Computed values

α-cristobalite SiO₂(101) with 4.9 single Si-OH groups per nm², reaction Hf-O-H* + SiCl4 → Hf-O-SiCl3* + HCl (next cycle's ligand exchange; following O-H* + HfCl4 → O-HfCl3* + HCl and then O-HfCl3* + H2O → O-HfCl2(OH)* + HCl and then O-HfCl2(OH)* + H2O → O-HfCl(OH)2* + HCl and then O-HfCl(OH)2* + H2O → O-Hf(OH)3* + HCl; the grafted Hf is bonded to one O and one OH of the surface), 1.63 nm² cell / r²SCAN+rVV10 / length of the new Si-O bond in the product 1.59 Å / length of the new H-O bond in the product 0.97 Å
F-Si(111) surface with each top Si atom singly terminated, etch step (*Si)3SiF + MeOH(g) → (*Si)3Si(OCH3) + HF(g) (MeOH replacing F), 1.15 nm² cell / r²SCAN+rVV10 / length of the new Si-O bond in the product 1.63 Å